Calculated properties

Formula & Functional & Remark & Result \\
\hline
LaOS(201)/GaSb(110) interface & r2SCAN+rVV10 & - & work of separation 0.70 J/m^2; shortest interatomic distance across the interface 1.88 Å; interface dipole potential -1.23 eV \\
BAs(110)/cubic ZnS(110) interface & r2SCAN+rVV10 & - & work of separation 0.65 J/m^2; shortest interatomic distance across the interface 1.95 Å; interface dipole potential 0.36 eV \\
Hf$_3$Ge$_2$(100)/TiSi$_2$(010) (Fddd) interface & r2SCAN+rVV10 & - & work of separation 3.33 J/m^2; shortest interatomic distance across the interface 2.41 Å; V$_{CPD}$ -0.93 eV \\
Zr(0001) on Ta2C(01−11) (anti-CdI2 structure) & r2SCAN+rVV10 & - & work of separation 4.24 J/m^2; effective work of adhesion min(W$_{sep}$, 2γ_metal) 3.90 J/m^2; equilibrium contact angle 0 degrees; equilibrium interface separation d$_{eq}$ 2.32 Å \\
NiAl(110) on GeO2(100) (rutile structure) & r2SCAN+rVV10 & this method failed its lab check & work of separation 1.59 J/m^2; effective work of adhesion min(W$_{sep}$, 2γ_metal) 1.59 J/m^2; equilibrium contact angle 102 degrees \\
Pd(111) on GaPO$_4$(01$\bar{1}$2) & r2SCAN+rVV10 & this method failed a lab check: a work of adhesion's change between two substrates & work of separation 0.96 J/m^2; effective work of adhesion min(W$_{sep}$, 2γ_metal) 0.96 J/m^2; equilibrium contact angle 119 degrees \\
SrO(100)/CaGeN$_2$(100) interface & r2SCAN+rVV10 & - & work of separation 1.11 J/m^2; shortest interatomic distance across the interface 1.85 Å; interface dipole potential -2.65 eV \\
SrO(100)/LaBO$_3$(101) interface & r2SCAN+rVV10 & - & work of separation 0.95 J/m^2; shortest interatomic distance across the interface 2.38 Å; interface dipole potential -1.04 eV \\